Simulation summary

| formula | symmetry | case | theory | remark | result |
|---|---|---|---|---|---|
| C5BCl2MnO5 | Fdd2 | - | r2SCAN0 | - | computed band gap 6.11 eV |
| VNbCo6 | P-6m2 | in the unit cell of VCrCo6 | HISS | - | density of states within about 0.2 eV of the Fermi level 0.345 states/eV per atom |
| Fe2GaC | P6_3/mmc | - | PBEsol | not the ground state | volume 10.3 Å³/atom |
| VCdBr4 | C2/m | magnetic ordering: UUD | r2SCAN+D3(BJ) | - | largest spin moment on one atom 2.559 μB; energy relative to the parallel start -1.198 meV per V atom |
| Pb4STe3 | P4/mmm | +2% uniaxial strain along [001] | GFN1-xTB (tight binding) | - | volume 29.2 Å³/atom |
| Fe5Pt2PdNi2 | P4/mmm | (100) biaxial strain, ε_∥ = +2.4%, ε_⊥ = 0 | r2SCAN | - | computed band gap 0.00 eV |
| HfMo2Si3C6 | P3m1 | - | PET-OMat-S (machine-learned potential) | - | lowest optical phonon at the zone centre (negative if imaginary) 39.96 cm⁻¹ |
| VCoGe | I4mm | - | HSE06 | - | volume 12.0 Å³/atom |
| AsP3 | R3m | (0001) biaxial strain, ε_∥ = -2.25%, ε_⊥ = 0 | r2SCAN+D3(BJ) | - | reflectance at 589 nm 37.12 %; refractive index at 589 nm 3.866; extinction coefficient at 589 nm 0.956; refractive index at 193 nm 1.567; extinction coefficient at 193 nm 2.939 |
| AuZn2Ga | P4/mmm | - | r2SCAN | - | reflectance at 589 nm 71.22 %; refractive index at 589 nm 2.714; extinction coefficient at 589 nm 4.891; extinction coefficient at 193 nm 1.825 |
| WTiTa2O8 | Cm | - | TM | - | density of states within about 0.4 eV of the Fermi level 0.198 states/eV per atom |
| monoclinic ferrocene (C10H10Fe) | - | at p = 4 GPa | rVV10 | doubtful | hole mass (harmonic mean over directions) 7.732 m_e |